DFT results

## AlH4Na in No. 88, reaction: emptying_H2
the RPA on a reaction (on r²SCAN's orbitals) results
mean energy to give off all its H2 by the RPA: 0.75 eV per molecule